Simulation summary

Q: What does PBEsol give for La3PSe2 [C2/m]?
A: The density of states N(E) averaged over approximately EF ± 0.4 eV is 0.472 states/eV per atom.

Task: estimate the PBEsol result for HfNbMo2N4 [P2/m] (on the lattice of HfZrMo2N4).
Answer: bulk resistivity at room temperature 37.1 μΩ cm

Task: estimate the PBEsol result for NbPt₃ [No. 139].
Answer: lowest zone-centre optic mode frequency (negative when imaginary) 117.4 cm⁻¹, basal-plane ρe-ph at 300 K 16.13 μΩ cm, phonon-limited electrical resistivity ρc at 300 K 14.43 μΩ cm, electron-phonon coupling parameter 0.304 and average distance an electron travels between collisions at 300 K 8.606 nm

Task: estimate the rVV10 result for HfSnSe4 [C2/m].
Answer: atomic volume 26.7 Å^3/atom

Task: estimate the r²SCAN result for Sn₃SeTe₂ [No. 71].
Answer: mass density 6.242 g/cm^3, mean nearest-neighbor separation 3.084 Å, a 4.422 Å, lattice parameter b 6.272 Å, c-axis length 13.24 Å and Sn-site bond length averaged over the 6 nearest neighbours 3.130 Å

Q: What does rev-vdW-DF2 give for gallium sesquitelluride (Ga₂Te₃) [No. 109]?
A: The atomic volume is 35.8 Å^3/atom.

Task: estimate the LDA result for RbNaMgO2 [C2/c] (at 10 GPa).
Answer: atomic volume 13.5 Å^3/atom

Q: What does EV93 give for InAl₂N₃ [No. 119] (at 20 GPa)?
A: The theoretical minimum direct band gap is 2.410 eV.

Q: What does PBEsol give for ScNi₅ [No. 216] (-0.8% biaxial strain in the (111) plane) (remark: without LO-TO splitting)?
A: The highest Γ-point phonon frequency is 422 cm⁻¹.

Task: estimate the MACE-MPA-0 (machine-learned potential) result for VRu₃ [No. 25].
Answer: incompressibility 290 GPa

Q: What does LDA give for CaLaPTe [No. 160]?
A: The formation enthalpy is -1.58 eV atom⁻¹.

Task: estimate the LDA result for MgP₂ [No. 33].
Answer: theoretical Eg 1.19 eV

Q: What does PBEsol give for AlLaSn [No. 194]?
A: The Hill shear modulus is 41.12 GPa, the VRH-averaged elastic modulus E is 102.2 GPa, the stiffness matrix element C11 is 128.4 GPa, the stiffness matrix element C12 is 55.97 GPa, the stiffness matrix element C13 is 42.28 GPa and the stiffness matrix element C33 is 80.40 GPa.

Q: What does HSE06 give for K₂OsO₂Br₃Cl [No. 42] (remark: doubtful: the cell and its end members may not have kept one structure)?
A: The E_mix (ref. K₂OsO₂Cl₄ and K₂OsO₂Br₄, both I4/mmm) is 2.552 meV atom⁻¹.

Task: estimate the r²SCAN result for ordered BeSe₀.₇₅S₀.₂₅ [No. 38].
Answer: highest Γ-point phonon frequency of the simulation cell 579.4 cm⁻¹ and E_mix (ref. BeS and BeSe, both P42/mnm) 10.62 meV atom⁻¹

Q: What does HSE06 give for Ga₄Al₃PAs₆ [No. 160]?
A: The theoretical minimum direct band gap is 1.783 eV.

Q: What does PET-OMat-S (machine-learned potential) give for CdRh₂ [No. 227]?
A: The formation enthalpy is 0.06 eV atom⁻¹.

Q: What does PET-OMat-S (machine-learned potential) give for TiRhAg₂ [No. 139] (at 4.5 GPa)?
A: The lowest zone-centre optic mode frequency (negative when imaginary) is 111.7 cm⁻¹.

Q: What does LDA give for ScTa₃ [No. 194]?
A: The density of states N(E) averaged over approximately EF ± 0.2 eV is 1.189 states/eV per atom.

Q: What does r²SCAN give for Rb₂CaThO₄ [No. 10] (+3.6% biaxial strain in the (010) plane) (remark: without LO-TO splitting)?
A: The highest Γ-point phonon frequency is 509 cm⁻¹.

Task: estimate the mBEEF result for BaSrCaFeS6 [F-43m].
Answer: atomic volume 24.1 Å^3/atom

Task: estimate the MS-B86bl result for Na₂YSbTe₄ [No. 10] (on the lattice of Na2LaSbTe4).
Answer: theoretical Eg 0.95 eV

Task: estimate the LDA result for YAlSi [No. 129].
Answer: density of states N(E) averaged over approximately EF ± 0.2 eV 0.493 states/eV per atom

Q: What does MGGAC give for ZnTl₂SnAs₄ [No. 121] (on the lattice of ZnTl2SnP4)?
A: The theoretical minimum direct band gap is 0.659 eV.

Task: estimate the PBEsol result for AgTi₄SnC₂ [No. 187].
Answer: formation enthalpy -0.67 eV atom⁻¹

Q: What does revPBE0 give for Ba₆Se₃Te₂S [No. 12]?
A: The incompressibility is 33 GPa.

Q: What does HSE06 give for Ti₂VC₃ [No. 164]?
A: The incompressibility is 300 GPa.

Task: estimate the PET-MAD-S 1.6 (machine-learned potential) result for Cs₂KBr₃ [No. 164].
Answer: incompressibility 12 GPa

Q: What does PBEsol give for MgSnTe₂ [No. 156]?
A: The stiffness matrix element C13 is 27.36 GPa, the stiffness matrix element C33 is 53.70 GPa, the stiffness matrix element C44 is 8.72 GPa, the polycrystalline Poisson's ratio ν (Hill average) is 0.358, the vL (polycrystal) is 3.227 km s⁻¹ and the transverse acoustic velocity vT in polycrystalline form is 1.518 km s⁻¹.

Q: What does SevenNet-l3i5 (machine-learned potential) give for ordered Ca₀.₂₅Sr₀.₇₅S [No. 123]?
A: The atomic volume is 26.8 Å^3/atom.

Q: What does r2SCAN+rVV10 give for CaFe₂I₆ [No. 12] (on the lattice of PbFe2I6)?
A: The net magnetization is 0.89 μB per atom.

Q: What does rev-vdW-DF2 give for Hf3TiRh2 [P4/mmm]?
A: The density of states N(E) averaged over approximately EF ± 0.2 eV is 0.896 states/eV per atom.